## Co2Ag2Al3 in Cm, (010) facet, thickness t = 7.1 Å
DFT-PBE results
workfunction: 4.21 eV

## Hf4CN3 in Pm-3m, neutral antisite nitrogen on the carbon sublattice, relative to the pure elements, supercell of 32 atoms
AM05 results
remark: doubtful: it includes the strain energy of another functional's geometry
energy of formation: -1.68 eV

## WMoS2Se2 in Cm, 2D sheet, 1-layer-thick film
optB88-vdW results
CBM depth below vacuum: 4.00 eV

## molybdenum ditelluride (MoTe2), 2D sheet
DFT-HSE06 results
ionization potential (IP): 5.21 eV

## SnGe3Si2N8 in Pm, Al substituting for Ge (site 1 of 3), 16.7% Al
DFT (LDA) results
remark: doubtful
net spin magnetic moment per cell: 0.249 Bohr magnetons
largest atomic spin magnetic moment: 0.042 Bohr magnetons

## α-cristobalite silicon dioxide, (001) facet, thickness t = 8.9 Å
DFT-PBEsol results
ionization potential (IP): 8.16 eV
measured: SiO2 (amorphous): ionisation energy 9.4 eV

## VSnS4 in C2/m, 2D sheet, 2-layer-thick film
DFT-PBEsol results
workfunction: 6.01 eV

## HfSnS2Se2 in P2/m, sheet, 1 layer
DFT (LDA) results
workfunction: 6.33 eV

## Mg2ZnO3 in P-3m1, (10-10) surface, 5.2 Å film
DFT-HSE06 results
ionization potential (IP): 6.62 eV

## Hf2ZrC3 in P-3m1, (10-10) facet, thickness t = 8.5 Å
DFT-PBEsol results
surface formation energy: 4.22 J m-2

## BaZrAl4Ge4 in P2/m, indium-on-germanium substitution (4-fold site), with 12.5% indium
DFT-PBE results
lattice parameter a: 7.049 angstrom
b: 4.359 angstrom
lattice parameter c: 7.380 angstrom
mean dopant-site bond length (CN = 4): 2.708 angstrom
ΔV/V (per-atom volumes): 2.346 %

## PNbS4 in I-4, (100) surface, 11.3 Å film
DFT-PBE results
remark: doubtful: it includes the strain energy of another functional's geometry
surface formation energy: -0.18 J m-2

## CsEuSi4 in Pmmm, aluminum-on-silicon substitution (8-fold site), 1/16 substitution
DFT-PBEsol results
energy of substitution: 0.61 eV

## GaAlP2 in P-4m2, neutral P vacancy, 32-atom cell, from the pure elements
DFT-PBEsol results
energy of formation: 3.78 eV

## LiFeSSe in P3m1, (11-20) surface, 7.0 Å film
DFT-r2SCAN results
remark: doubtful
electronic density of states near the Fermi level (within about 0.2 eV): 0.659 states/eV per atom

## Cd3ZnSe4 in Cm, (010) facet, thickness t = 8.4 Å
PBEsol+D3(BJ) results
ionization potential (IP): 5.83 eV

## rock-salt LaAs in Fm-3m, (110) surface, 6.6 Å film
DFT-PBE results
calculated energy band gap: 0.00 eV

## orthorhombic zinc monoarsenide, (010) facet, thickness t = 11.0 Å
HSE06@PBE results
calculated direct gap Eg,dir: 1.555 eV

## ZrBeSi in P63/mmc, (11-20) surface, 3.7 Å film
DFT (LDA) results
calculated energy band gap: 0.00 eV

## TiFe, thin (110)-oriented layer, approximately 12 Å thick, with Zn on the outermost Fe sites
AM05 results
electronic density of states near the Fermi level (within about 0.2 eV): 0.793 states/eV per atom

## GeSi5N8 in Pm
DFT-PBEsol results
lattice parameter a: 7.680 angstrom
b: 2.939 angstrom
lattice parameter c: 7.703 angstrom
β (conventional cell): 119.8 °

## InGaO3 in R-3, (0001) facet, thickness t = 4.7 Å
HSE06@PBE results
ionization potential (IP): 6.51 eV

## Bi2Al4O9 in Pbam, neutral Bi vacancy, 30-atom cell
DFT-PBEsol results
net spin magnetic moment per cell: 1.007 Bohr magnetons
largest atomic spin magnetic moment: 0.394 Bohr magnetons

## ZrSnS2Se2 in Pm, 2D sheet, 1-layer-thick film
rev-vdW-DF2 results
calculated energy band gap: 0.00 eV